formula & system & theory & remark & result \\
\hline
amorphous Al$_{2}$O$_{3}$ surface with F at an areal density of 7.2 atoms/nm² & C atom (bonded to H, 2 C and Mg; C-C 1.40 to 1.43 Å, C-Mg 2.42 Å) of intact adsorbed MgCp2, θ = 0.90 nm⁻² & r²SCAN on r²SCAN+rVV10 geometries & one small patch, and a learned potential made the glass; the surface is metastable, as it has a lower form; partly dissociated, with a bond stretched by over 18%; a bond of the surface opens & atoms-in-molecules (AIM) charge on C in the ground state -0.23 e; Bader charge of C with the core hole (hole charge included) -1.34 e; Bader electron gain ΔN of the adsorbate in response to core ionization (overestimates the transferred charge) 0.10 \\
α-cristobalite SiO$_{2}$(101) slab with single (Q3) silanols at a coverage of 4.9 nm⁻² & C atom (in C8H17N2Ni; bonded to H, N and 2 C; C-N 1.46 Å, C-C 1.52 to 1.53 Å) of the adsorbed product of the step O-H* + Ni(iPr-amd)2 → O-Ni(iPr-amd)* + HiPr-amd (iPr-amd = N,N'-diisopropylacetamidinato), θ = 0.61 nm⁻² & r²SCAN on r²SCAN+rVV10 geometries & the product may have lower forms & atoms-in-molecules (AIM) charge on C in the ground state 0.40 e; Bader charge of C with the core hole (hole charge included) -0.72 e; Bader electron gain ΔN of the adsorbate in response to core ionization (overestimates the transferred charge) 0.11 \\
bare Ta(110) slab & C atom (bonded to 3 H and C; one of 2 alike) of intact adsorbed acetylacetone (enol), θ = 0.81 nm⁻² & r²SCAN on r²SCAN+rVV10 geometries & - & atoms-in-molecules (AIM) charge on C in the ground state -0.01 e; Bader charge of C with the core hole (hole charge included) -1.13 e; Bader electron gain ΔN of the adsorbate in response to core ionization (overestimates the transferred charge) 0.58 \\
fluorinated m-HfO$_{2}$($\bar{1}$11) at a coverage of 18.3 F atoms nm⁻² & C atom (bonded to 3 H and N; one of 2 alike) of intact adsorbed HNMe2, θ = 0.76 nm⁻² & r²SCAN on r²SCAN+rVV10 geometries & the surface is metastable, as it has a lower form; a bond of the surface opens & atoms-in-molecules (AIM) charge on C in the ground state 0.31 e; Bader charge of C with the core hole (hole charge included) -0.80 e; Bader electron gain ΔN of the adsorbate in response to core ionization (overestimates the transferred charge) 0.12; max–min spread in initial-state C 1s chemical shifts among like atoms 0.29 eV \\
hydroxyl-covered anatase TiO$_{2}$(001) with a terminal OH density of 4.7 × 10¹⁴ cm⁻² & C atom (bonded to 3 H and C) of intact adsorbed BuNH2, θ = 0.78 nm⁻² & r²SCAN on r²SCAN+rVV10 geometries & the real surface's full reconstruction is left out; at best metastable, as a reacted form is lower & atoms-in-molecules (AIM) charge on C in the ground state 0.04 e; Bader charge of C with the core hole (hole charge included) -1.09 e; Bader electron gain ΔN of the adsorbate in response to core ionization (overestimates the transferred charge) 0.06 \\
bare Rh(111) slab & C atom (in CH2; bonded to 2 H, and to 3 Rh of the surface) of the adsorbed product of the step Me* → CH2* + H* (earlier: Me is adsorbed alone), θ = 1.01 nm⁻² & r²SCAN on r²SCAN+rVV10 geometries & the product may have lower forms & atoms-in-molecules (AIM) charge on C in the ground state -0.37 e; Bader charge of C with the core hole (hole charge included) -1.00 e; Bader electron gain ΔN of the adsorbate in response to core ionization (overestimates the transferred charge) 1.05 \\
4H-silicon carbide & Be atom occupying a Si lattice site (Be$_{Si}$), 4H polytype, charge -2, on the Si site with 4 C at 1.89 to 1.90 Å, atom: C with 3 Si at 1.83 to 1.84 Å and 1 Be at 1.90 Å, 1.9 Å from the defect & r²SCAN & - & QTAIM atomic charge of C in the ground state -2.75 e; shift in the QTAIM atomic charge of C from its value in the defect-free crystal -0.02 e \\
bare TiN(100) & C atom (bonded to 3 H and C; one of 4 alike) of intact adsorbed Si(OEt)4, coverage 0.86 per nm² & r²SCAN on r²SCAN+rVV10 geometries & the hole is probably overscreened in this small cell & Bader charge of C with the core hole (hole charge included) -1.15 e; Bader electron gain ΔN of the adsorbate in response to core ionization (overestimates the transferred charge) 0.60 \\